Simulation summary

Formula & Symmetry & Case & Method & Result \\
\hline
Zr2Pd2Cu2GaAl & P-4m2 & neutral Cu vacancy, 32-atom cell & r2SCAN meta-GGA & density of states N(E) averaged over approximately E$_{F}$ ± 0.4 eV 0.436 states/eV per atom \\
IrRhW$_{2}$ & - & (110) slab, about 8 Å thick, with Ni for the outermost Rh & HSEsol & electron work function 4.67 eV \\